Computed values

CaGeO3 wollastonite (P-1), +0.8% biaxial strain in the (001) plane by HSE06 hybrid DFT -> calculated direct band gap 5.447 eV
Al1 As2 Ga2 P1 (Imm2, No. 44) by HSE06 hybrid DFT -> calculated direct band gap 2.222 eV